SnZrS<sub>2</sub>Se<sub>2</sub>, nanosheet, -2% uniaxial strain along a shortest lattice vector | PBEsol | 2D uniaxial stress σ (positive in tension) -1.490 N/m
molybdenum trisulphide, nanosheet, +0.75% uniaxial strain along a shortest lattice vector | PBE | 2D uniaxial stress σ (positive in tension) 0.289 N/m
CuSnO<sub>2</sub>, nanosheet, +2.4% uniaxial strain in its plane, at right angles to a shortest lattice vector, other dimensions held | PBE+D3(BJ) | 2D uniaxial stress σ (positive in tension) 1.562 N/m
copper aluminum telluride, nanosheet, +3% uniaxial strain in its plane, at right angles to a shortest lattice vector | PW91 (remark: doubtful) | 2D uniaxial stress σ (positive in tension) 1.521 N/m